Simulation summary

C$_{15}$H$_{17}$N$_5$O$_2$ in P$\bar{1}$, #2 | r²SCAN+rVV10 | electrons per atom (filled shells, N 2p) 3.3 | band centre from the valence band top (filled shells, N 2p) -4.43 eV
ScMgPd4In2 in R-3m | r²SCAN | electrons per atom (filled shells, In 5p) 2.5 | band centre from the Fermi level (filled shells, In 5p) -3.12 eV
BaScCo$_4$P$_4$ in P4/mmm, #123 | r²SCAN | electrons per atom (filled shells, P 3p) 3.9 | band centre from the Fermi level (filled shells, P 3p) -4.78 eV
Ba$_2$Pt$_2$In$_3$ in C2/m, #12 | r²SCAN | electrons per atom (filled shells, In 5p) 2.4 | band centre from the Fermi level (filled shells, In 5p) -2.78 eV
FeIr5 in Amm2 | r²SCAN | electrons per atom (filled shells, Fe 3d) 6.5 | band centre from the Fermi level (filled shells, Fe 3d) -3.45 eV | electrons per atom (filled shells, Ir 5d) 7.9 | band centre from the Fermi level (filled shells, Ir 5d) -3.97 eV
HfF$_4$ in I4$_1$/amd, #141 | r²SCAN | electrons per atom (filled shells, Hf 5d) 1.4 | band centre from the valence band top (filled shells, Hf 5d) -3.16 eV | electrons per atom (filled shells, F 2p) 5.5 | band centre from the valence band top (filled shells, F 2p) -1.91 eV
Ca2GaBiSb in Pmmn | r²SCAN+rVV10 | electrons per atom (filled shells, Ga 4s) 1.3 | band centre from the Fermi level (filled shells, Ga 4s) -6.80 eV | electrons per atom (filled shells, Ga 4p) 2.6 | electrons per atom (filled shells, Bi 6s) 1.8 | band centre from the Fermi level (filled shells, Bi 6s) -11.28 eV | electrons per atom (filled shells, Bi 6p) 3.8
La12Cu10O31 in C2 | r²SCAN | electrons per atom (filled shells, La 5d) 1.2 | band centre from the Fermi level (filled shells, La 5d) -3.02 eV | electrons per atom (filled shells, La 4f) 0.2 | band centre from the Fermi level (filled shells, La 4f) -2.02 eV | electrons per atom (filled shells, Cu 3d) 9.1 | band centre from the Fermi level (filled shells, Cu 3d) -3.34 eV